Computed values

r2SCAN+rVV10 shifted to the HSE06 gap gives Cu₂U₃O₈(CO₃)₂(OH)₂·4H₂O (space group P1̄, no. 2) a threshold energy for direct absorption of 1 per micrometer of 3.95 eV, a theoretical offset of the absorption onset above the band gap of 0.07 eV, a threshold energy for direct absorption of 10 per micrometer of 4.63 eV, a direct-transition absorption coefficient α(589 nm) of 0.00 per μm and a photovoltaic efficiency limit of a 0.5 μm film from direct optical transitions of 0.0 %.

r2SCAN+U shifted to the HSE06 gap predicts that ULi₂NaCl₆ (space group R3, no. 146) has a threshold energy for direct absorption of 1 per micrometer of 3.48 eV, a theoretical offset of the absorption onset above the band gap of 0.01 eV, a threshold energy for direct absorption of 10 per micrometer of 3.77 eV, a direct-transition absorption coefficient α(589 nm) of 0.00 per μm and a photovoltaic efficiency limit of a 0.5 μm film from direct optical transitions of 1.3 %.

r2SCAN+rVV10 shifted to the HSE06 gap predicts that C₁₁H₁₁BrS₃Si (space group P1̄, no. 2) has a threshold energy for direct absorption of 1 per micrometer of 4.28 eV, a theoretical offset of the absorption onset above the band gap of 0.37 eV, a threshold energy for direct absorption of 10 per micrometer of 4.51 eV, a direct-transition absorption coefficient α(589 nm) of 0.00 per μm and a photovoltaic efficiency limit of a 0.5 μm film from direct optical transitions of 0.0 %.

r2SCAN shifted to the HSE06 gap predicts that LaSrNaF₆ (space group P3, no. 143) has a threshold energy for direct absorption of 1 per micrometer of 9.48 eV, a theoretical offset of the absorption onset above the band gap of 0.01 eV, a threshold energy for direct absorption of 10 per micrometer of 9.63 eV, a direct-transition absorption coefficient α(589 nm) of 0.00 per μm and a photovoltaic efficiency limit of a 0.5 μm film from direct optical transitions of 0.0 %.

r2SCAN+U shifted to the HSE06 gap gives TaGd₂CeO₇ (space group Cmcm, no. 63) a threshold energy for direct absorption of 1 per micrometer of 3.45 eV, a theoretical offset of the absorption onset above the band gap of 0.31 eV, a threshold energy for direct absorption of 10 per micrometer of 6.31 eV, a direct-transition absorption coefficient α(589 nm) of 0.00 per μm and a photovoltaic efficiency limit of a 0.5 μm film from direct optical transitions of 1.2 %.

r2SCAN+rVV10 shifted to the HSE06 gap predicts that Ag₂Na₂KBr₅ (space group C2/m, no. 12) has a threshold energy for direct absorption of 1 per micrometer of 4.29 eV, a theoretical offset of the absorption onset above the band gap of 0.69 eV, a threshold energy for direct absorption of 10 per micrometer of 5.10 eV, a direct-transition absorption coefficient α(589 nm) of 0.00 per μm and a photovoltaic efficiency limit of a 0.5 μm film from direct optical transitions of 0.0 %.

r2SCAN+U shifted to the HSE06 gap gives Mn₂Ba₂O₅ (space group Pbam, no. 55) a threshold energy for direct absorption of 1 per micrometer of 2.97 eV, a theoretical offset of the absorption onset above the band gap of 0.02 eV, a threshold energy for direct absorption of 10 per micrometer of 3.28 eV, a direct-transition absorption coefficient α(589 nm) of 0.00 per μm and a photovoltaic efficiency limit of a 0.5 μm film from direct optical transitions of 4.8 %.

r2SCAN+rVV10 shifted to the HSE06 gap predicts that Al₂Mg₃Se₆ (space group R3, no. 146) has a threshold energy for direct absorption of 1 per micrometer of 3.50 eV, a theoretical offset of the absorption onset above the band gap of 0.34 eV, a threshold energy for direct absorption of 10 per micrometer of 4.46 eV, a direct-transition absorption coefficient α(589 nm) of 0.00 per μm and a photovoltaic efficiency limit of a 0.5 μm film from direct optical transitions of 1.8 %.

r2SCAN+U+rVV10 shifted to the HSE06 gap gives KCaTiCl6 (space group C2/c) a threshold energy for direct absorption of 1 per micrometer of 2.93 eV, a theoretical offset of the absorption onset above the band gap of 0.13 eV, a threshold energy for direct absorption of 10 per micrometer of 5.10 eV, a direct-transition absorption coefficient α(589 nm) of 0.00 per μm and a photovoltaic efficiency limit of a 0.5 μm film from direct optical transitions of 1.2 %.

r2SCAN+rVV10 shifted to the HSE06 gap gives orthorhombic molybdenum(VI) fluoride a threshold energy for direct absorption of 1 per micrometer of 5.97 eV, a theoretical offset of the absorption onset above the band gap of 0.12 eV, a threshold energy for direct absorption of 10 per micrometer of 6.07 eV, a direct-transition absorption coefficient α(589 nm) of 0.00 per μm and a photovoltaic efficiency limit of a 0.5 μm film from direct optical transitions of 0.0 %.

r2SCAN+rVV10 shifted to the HSE06 gap gives Al₂CaSe₄ (space group Cccm, no. 66) a threshold energy for direct absorption of 1 per micrometer of 4.28 eV, a theoretical offset of the absorption onset above the band gap of 0.39 eV, a threshold energy for direct absorption of 10 per micrometer of 4.67 eV, a direct-transition absorption coefficient α(589 nm) of 0.00 per μm and a photovoltaic efficiency limit of a 0.5 μm film from direct optical transitions of 0.0 %.

r2SCAN+rVV10 shifted to the HSE06 gap gives C₈H₇CoNO₅ (space group P1̄, no. 2) a threshold energy for direct absorption of 1 per micrometer of 3.60 eV, a theoretical offset of the absorption onset above the band gap of 0.03 eV, a threshold energy for direct absorption of 10 per micrometer of 4.21 eV, a direct-transition absorption coefficient α(589 nm) of 0.00 per μm and a photovoltaic efficiency limit of a 0.5 μm film from direct optical transitions of 0.4 %.

r2SCAN+rVV10 shifted to the HSE06 gap predicts that C₂H₆N₂O (space group P2₁/c, no. 14) has a threshold energy for direct absorption of 1 per micrometer of 6.97 eV, a theoretical offset of the absorption onset above the band gap of 0.32 eV, a threshold energy for direct absorption of 10 per micrometer of 7.08 eV, a direct-transition absorption coefficient α(589 nm) of 0.00 per μm and a photovoltaic efficiency limit of a 0.5 μm film from direct optical transitions of 0.0 %.

r2SCAN shifted to the HSE06 gap gives AlNdBa₂O₅ (space group P2₁, no. 4) (remark: 4f levels left out) a threshold energy for direct absorption of 1 per micrometer of 5.57 eV, a theoretical offset of the absorption onset above the band gap of 0.25 eV, a threshold energy for direct absorption of 10 per micrometer of 6.01 eV, a direct-transition absorption coefficient α(589 nm) of 0.00 per μm and a photovoltaic efficiency limit of a 0.5 μm film from direct optical transitions of 0.0 %.

r2SCAN+rVV10 shifted to the HSE06 gap gives C₃H₁₂N₁₂O₂ (space group P1̄, no. 2) a threshold energy for direct absorption of 1 per micrometer of 4.49 eV, a theoretical offset of the absorption onset above the band gap of 0.04 eV, a threshold energy for direct absorption of 10 per micrometer of 4.49 eV, a direct-transition absorption coefficient α(589 nm) of 0.00 per μm and a photovoltaic efficiency limit of a 0.5 μm film from direct optical transitions of 0.0 %.

r2SCAN shifted to the HSE06 gap gives PuPa₂SrO₈ (space group I4̄m2, no. 119) a threshold energy for direct absorption of 1 per micrometer of 3.37 eV, a theoretical offset of the absorption onset above the band gap of 0.61 eV, a threshold energy for direct absorption of 10 per micrometer of 4.45 eV, a direct-transition absorption coefficient α(589 nm) of 0.00 per μm and a photovoltaic efficiency limit of a 0.5 μm film from direct optical transitions of 1.7 %.

r2SCAN+rVV10 shifted to the HSE06 gap predicts that C₄H₁₆Cl₄N₂O₂Pd (space group P2₁/c, no. 14) has a threshold energy for direct absorption of 1 per micrometer of 3.65 eV, a theoretical offset of the absorption onset above the band gap of 0.08 eV, a threshold energy for direct absorption of 10 per micrometer of 3.89 eV, a direct-transition absorption coefficient α(589 nm) of 0.00 per μm and a photovoltaic efficiency limit of a 0.5 μm film from direct optical transitions of 0.6 %.

r2SCAN shifted to the HSE06 gap predicts that ZnSO4 (space group Cmcm) has a threshold energy for direct absorption of 1 per micrometer of 7.48 eV, a theoretical offset of the absorption onset above the band gap of 1.59 eV, a threshold energy for direct absorption of 10 per micrometer of 8.07 eV, a direct-transition absorption coefficient α(589 nm) of 0.00 per μm and a photovoltaic efficiency limit of a 0.5 μm film from direct optical transitions of 0.0 %.

r2SCAN+rVV10 shifted to the HSE06 gap predicts that BeB₂H₆ (space group Ibam, no. 72) has a threshold energy for direct absorption of 1 per micrometer of 6.58 eV, a theoretical offset of the absorption onset above the band gap of 0.07 eV, a threshold energy for direct absorption of 10 per micrometer of 6.93 eV, a direct-transition absorption coefficient α(589 nm) of 0.00 per μm and a photovoltaic efficiency limit of a 0.5 μm film from direct optical transitions of 0.0 %.

r2SCAN shifted to the HSE06 gap predicts that LiScC₂O₆ (space group R3̄, no. 148) has a threshold energy for direct absorption of 1 per micrometer of 6.21 eV, a theoretical offset of the absorption onset above the band gap of 0.22 eV, a threshold energy for direct absorption of 10 per micrometer of 6.83 eV, a direct-transition absorption coefficient α(589 nm) of 0.00 per μm and a photovoltaic efficiency limit of a 0.5 μm film from direct optical transitions of 0.0 %.

r2SCAN+U+rVV10 shifted to the HSE06 gap predicts that C₁₂H₂₄Ca₂CoN₆O₂₄ (space group P1̄, no. 2) has a threshold energy for direct absorption of 1 per micrometer of 3.93 eV, a theoretical offset of the absorption onset above the band gap of 0.33 eV, a threshold energy for direct absorption of 10 per micrometer of 3.98 eV, a direct-transition absorption coefficient α(589 nm) of 0.00 per μm and a photovoltaic efficiency limit of a 0.5 μm film from direct optical transitions of 0.2 %.

r2SCAN+rVV10 shifted to the HSE06 gap gives Na₂TiO₆H₆ (space group R3̄, no. 148) a threshold energy for direct absorption of 1 per micrometer of 5.28 eV, a theoretical offset of the absorption onset above the band gap of 0.05 eV, a threshold energy for direct absorption of 10 per micrometer of 5.51 eV, a direct-transition absorption coefficient α(589 nm) of 0.00 per μm and a photovoltaic efficiency limit of a 0.5 μm film from direct optical transitions of 0.0 %.

r2SCAN shifted to the HSE06 gap predicts that Na[B(OH)3][B3O3F2(OH)2] (space group P-1) has a threshold energy for direct absorption of 1 per micrometer of 8.76 eV, a theoretical offset of the absorption onset above the band gap of 0.62 eV, a threshold energy for direct absorption of 10 per micrometer of 9.90 eV, a direct-transition absorption coefficient α(589 nm) of 0.00 per μm and a photovoltaic efficiency limit of a 0.5 μm film from direct optical transitions of 0.0 %.

r2SCAN+U shifted to the HSE06 gap gives Tutton salt K₂Ni(SeO₄)₂·6H₂O a threshold energy for direct absorption of 1 per micrometer of 6.57 eV, a theoretical offset of the absorption onset above the band gap of 1.06 eV, a threshold energy for direct absorption of 10 per micrometer of 7.22 eV, a direct-transition absorption coefficient α(589 nm) of 0.00 per μm and a photovoltaic efficiency limit of a 0.5 μm film from direct optical transitions of 0.0 %.

r2SCAN shifted to the HSE06 gap gives SbP3O9 (space group C2221) a threshold energy for direct absorption of 1 per micrometer of 6.19 eV, a theoretical offset of the absorption onset above the band gap of 0.17 eV, a threshold energy for direct absorption of 10 per micrometer of 6.22 eV, a direct-transition absorption coefficient α(589 nm) of 0.00 per μm and a photovoltaic efficiency limit of a 0.5 μm film from direct optical transitions of 0.0 %.

r2SCAN+U shifted to the HSE06 gap gives FrMoF4 (space group P4/mbm) a threshold energy for direct absorption of 1 per micrometer of 4.81 eV, a theoretical offset of the absorption onset above the band gap of 1.18 eV, a threshold energy for direct absorption of 10 per micrometer of 4.86 eV, a direct-transition absorption coefficient α(589 nm) of 0.00 per μm and a photovoltaic efficiency limit of a 0.5 μm film from direct optical transitions of 0.0 %.

r2SCAN+U shifted to the HSE06 gap predicts that CrGaAg₂F₈ (space group Cmmm, no. 65) has a threshold energy for direct absorption of 1 per micrometer of 4.57 eV, a theoretical offset of the absorption onset above the band gap of 0.51 eV, a threshold energy for direct absorption of 10 per micrometer of 4.85 eV, a direct-transition absorption coefficient α(589 nm) of 0.00 per μm and a photovoltaic efficiency limit of a 0.5 μm film from direct optical transitions of 0.0 %.

r2SCAN shifted to the HSE06 gap predicts that NpS₂O₈ (space group C2/m, no. 12) has a threshold energy for direct absorption of 1 per micrometer of 3.75 eV, a theoretical offset of the absorption onset above the band gap of 0.40 eV, a threshold energy for direct absorption of 10 per micrometer of 4.38 eV, a direct-transition absorption coefficient α(589 nm) of 0.00 per μm and a photovoltaic efficiency limit of a 0.5 μm film from direct optical transitions of 0.7 %.

r2SCAN shifted to the HSE06 gap gives double perovskite YSr₂SbO₆ a threshold energy for direct absorption of 1 per micrometer of 6.18 eV, a theoretical offset of the absorption onset above the band gap of 0.40 eV, a threshold energy for direct absorption of 10 per micrometer of 6.55 eV, a direct-transition absorption coefficient α(589 nm) of 0.00 per μm and a photovoltaic efficiency limit of a 0.5 μm film from direct optical transitions of 0.0 %.

r2SCAN shifted to the HSE06 gap gives K₂NaN₃H₆ (space group P4₂/m, no. 84) a threshold energy for direct absorption of 1 per micrometer of 3.67 eV, a theoretical offset of the absorption onset above the band gap of 0.16 eV, a threshold energy for direct absorption of 10 per micrometer of 5.97 eV, a direct-transition absorption coefficient α(589 nm) of 0.00 per μm and a photovoltaic efficiency limit of a 0.5 μm film from direct optical transitions of 0.6 %.

r2SCAN shifted to the HSE06 gap gives Ba4Ta2O9 (space group P-3c1) a threshold energy for direct absorption of 1 per micrometer of 5.43 eV, a theoretical offset of the absorption onset above the band gap of 0.22 eV, a threshold energy for direct absorption of 10 per micrometer of 6.07 eV, a direct-transition absorption coefficient α(589 nm) of 0.00 per μm and a photovoltaic efficiency limit of a 0.5 μm film from direct optical transitions of 0.0 %.

r2SCAN+U shifted to the HSE06 gap predicts that MoCaLi₂F₈ (space group I4̄, no. 82) has a threshold energy for direct absorption of 1 per micrometer of 4.03 eV, a theoretical offset of the absorption onset above the band gap of 0.44 eV, a threshold energy for direct absorption of 10 per micrometer of 4.06 eV, a direct-transition absorption coefficient α(589 nm) of 0.00 per μm and a photovoltaic efficiency limit of a 0.5 μm film from direct optical transitions of 0.0 %.